DFT results

We ran GGA-PBEsol on the (100) facet of perovskite NaSbO3 (#62) (11.0-Å-thick slab) and found that its conduction band minimum below the vacuum level is 5.33 eV.
We ran GGA-PBEsol on the (11-20) facet of indium gallium phosphide (In2Ga3P5) (#160) (5.9-Å-thick slab) and found that its conduction band minimum below the vacuum level is 4.89 eV.
When a sheet of In2SeS (#164) (1L) is calculated with HSE06@PBE (remark: doubtful), the conduction band minimum below the vacuum level is 4.12 eV.
We ran vdW-DF-cx on the (110) facet of tantalum niobium nitride (TaNbN2) (#36) (8.2-Å-thick slab) and found that its conduction band minimum below the vacuum level is 2.83 eV.
When the (100) facet of rutile GeO2 (#136) (4.4-Å-thick slab) is calculated with GGA-PBEsol, the conduction band minimum below the vacuum level is 5.94 eV.
We ran GGA-PBEsol on the (11-20) facet of scandium zinc aluminum oxide (ScZnAlO4) (#160) (6.5-Å-thick slab) and found that its conduction band minimum below the vacuum level is 2.80 eV.
When the (11-20) surface of InAl2As3 (P3m1) (4.1 Å film) is calculated with GGA-PBE, the conduction band minimum below the vacuum level is 3.66 eV.
When a sheet of Ge4H is calculated with HSE, the conduction band minimum below the vacuum level is 3.71 eV.
We ran r²SCAN on the (110) facet of half-Heusler LuAuSn (4.7-Å-thick slab) and found that its conduction band minimum below the vacuum level is 3.59 eV.
We ran revPBE+D3 on the (010) facet of strontium germanide (Sr2Ge) (#62) (10.2-Å-thick slab) and found that its conduction band minimum below the vacuum level is 1.23 eV.
When a sheet of palladium platinum chloride (PdPtCl4) (#7) (thickness of 2 layers) is calculated with HSE06@PBE, the conduction band minimum below the vacuum level is 4.95 eV.
When a (0001) film of cadmium tin oxide (CdSnO3) (about 15 Å thick, orientation given in the ordered crystal's axes, with zinc in place of the outermost cadmium) is calculated with LDA, the conduction band minimum below the vacuum level is 5.69 eV.
When a sheet of indium gallium sulfide (InGaS2) (#160) (thickness of 2 layers) is calculated with PBE+D3 (remark: doubtful), the conduction band minimum below the vacuum level is 4.34 eV.
When the (010) facet of tin silicide (SnSi3) (#42) (9.6 Å slab, dangling bonds saturated with H) is calculated with GGA-PBE, the conduction band minimum below the vacuum level is 3.77 eV.
When a sheet of BiSbTe3 is calculated with GGA-PBEsol, the conduction band minimum below the vacuum level is 4.41 eV.
When the (10-10) facet of wurtzite InAs (#186) (3.8-Å-thick slab) is calculated with RPBE, the conduction band minimum below the vacuum level is 3.65 eV. As measured, InAs (zincblende, F-43m) has an electron affinity of 4.9 eV (298 K).